DFT (r2SCAN) predicts that Na2ZnPt2O6 (C2/m) (at a temperature of 300 K) has a frequency below which heat is carried (50%) of 70 cm-1 and a frequency below which heat is carried (90%) of 163 cm-1.
DFT (r2SCAN) predicts that Sc2Rh4ZnGa (P4/mmm) has a rms displacement along one axis at 0 K (Sc) of 0.043 Å, a rms displacement along one axis at 0 K (Rh) of 0.035 Å, a rms displacement along one axis at 0 K (Zn) of 0.041 Å and a rms displacement along one axis at 0 K (Ga) of 0.040 Å.
DFT (r2SCAN) predicts that ordered Hf0.75Ti0.25O2 (P-1) has a Frohlich binding (hole) of 291 meV and a Frohlich binding (electron) of 516 meV.
HSE06+SOC gives conduction electrons in Bi2O2S (I4/mmm) a highest power factor over relaxation time (300 K) of 3.6 ×10¹⁰ W/(m K² s), a highest power factor over relaxation time (600 K) of 13 ×10¹⁰ W/(m K² s) and a highest power factor over relaxation time (900 K) of 26 ×10¹⁰ W/(m K² s).
DFT (r2SCAN) predicts that K2Ni3S4 (Fddd) has a mean phonon frequency (K) of 100 cm-1, a mean phonon frequency (Ni) of 207 cm-1 and a mean phonon frequency (S) of 261 cm-1.
r2SCAN+U and HSE06 predicts that CrF2 (P2_1/c) has a highest polar longitudinal frequency of 621 cm-1.
r2SCAN+rVV10 predicts that Sr3AlAs3 (Cmce) has a rms displacement at 298 K (As, a) of 0.097 Å, a rms displacement at 298 K (As, b) of 0.105 Å and a rms displacement at 298 K (As, c) of 0.098 Å.
DFT (r2SCAN) predicts that Tm2OS2 (P2_1/c) (remark: without LO-TO splitting) has a top optical phonon of 543 cm-1.
DFT (r2SCAN) gives Mg3BeAl8O16 (P6_3mc) an elastic constant (C11) of 375 GPa, an elastic constant (C12) of 137 GPa, an elastic constant (C13) of 98.4 GPa, an elastic constant (C33) of 421 GPa and an elastic constant (C44) of 103 GPa.
r2SCAN+U gives Ba2NiIrO6 (Fm-3m) (at 600 K) a lattice thermal conductivity of 3.3 W/(m K), an isotopically pure lattice thermal conductivity of 3.3 W/(m K), a lattice thermal conductivity in 100 nm grains of 2.7 W/(m K), a lattice thermal diffusivity of 1.1 mm²/s, an isochoric heat capacity of 3.00 MJ/(m³ K) and a heat capacity weighted anharmonic linewidth percent of frequency of 3.9.
HSE06+SOC gives conduction electrons in Y2SiO4Se (Pbcm) a Seebeck coefficient at 300 K (doping 1e+18 per cm³) of -602 μV/K, a Seebeck coefficient at 300 K (doping 1e+19 per cm³) of -404 μV/K, a Seebeck coefficient at 300 K (doping 1e+20 per cm³) of -212 μV/K and a Seebeck coefficient at 300 K (doping 1e+21 per cm³) of -76 μV/K.
DFT (r2SCAN) gives L12 Ni3Ge (Pm-3m) a phonon-limited resistivity at 300 K of 38.0 μΩ cm.